Calculated properties

According to ωB97M-V//ωB97X-D3(BJ), GeH₃⁻ formation by gas-phase elimination of atomic F from GeH₃F⁻ (remark: not checked against measurements; the ion is at best metastable) has a dissociation energy at 0 K of 3.28 eV.

According to CCSD(T)//ωB97X-D3(BJ), the gas-phase dissociation AlMe2(OiPr) → AlMe(OiPr) + CH3 (remark: not checked against measurements) has an energy required to break the bond at T = 0 K of 3.54 eV.

According to BEEF-vdW on rescaled rev-vdW-DF2 geometries, Ge in place of one Ru atom 4.6 Å below the Ru(10-10) surface (remark: the same calculation in rev-vdW-DF2 missed its lab check on pure metals) has a substitutional energy of Ge at the Ru site (μ_Ge and μ_Ru from the pure solids) of 0.26 eV.

According to PBEsol on HSE06 geometries, the (Ge_Si–Cᵢ) defect complex in Si (charge +1, spin 1/2, about Cs symmetry, nucleus: Si with 1 C at 1.85 Å, 2 Si at 2.34 Å and 1 Ge at 2.50 Å, 1.85 Å from the atom with the most spin) (remark: sensitive to the k-mesh; rough, as it's sensitive to the k-mesh; the isotropic part lacks core polarization) has an isotropic hyperfine interaction with the ²⁹Si nucleus of 9.10 MHz and a ²⁹Si dipolar hyperfine coupling T (A∥ = a_iso + 2T) of 0.60 MHz.